Simulation summary

1. MeOH adsorbed on hydroxylated tetragonal SrTiO3(001), SrO-ended, with 3.3 OH that bridge two Sr and 3.3 lattice OH per nm², molecular adsorption, coverage 0.83 nm⁻²: r²SCAN+rVV10 (remark: not checked against measurements; the real surface's reconstruction is left out; the surface is metastable, as it has a lower form) adsorption energy (negative if bound) -1.09 eV
2. Al(CH3)3 on (CH3)3CN/Mo(110) at a precoverage of 2.9 (CH3)3CN/nm², cell cross-section 1.75 nm^2: optB88-vdW//rev-vdW-DF2 (remark: the same calculation in rev-vdW-DF2 missed its lab check on clean surfaces; an adsorbed state may be short-lived) adsorption energy (negative if bound) -0.63 eV
3. BF3 on aminated m-HfO2(001) (3.8 bridging NH2 and 3.8 bridging OH per nm²), molecular adsorption, coverage 0.95 nm⁻²: HSE06-D3//r²SCAN+rVV10 (remark: not checked against measurements; the surface is metastable, as it has a lower form) adsorption energy (negative if bound) -1.60 eV
4. CH3CH2OH adsorbed on Ru(0001) precovered with 2.5 acac per nm², 1.59 nm² cell, acac: acetylacetonate: RPBE//rev-vdW-DF2 (remark: the same calculation in rev-vdW-DF2 missed its lab check on clean surfaces) adsorption energy (negative if bound) 0.34 eV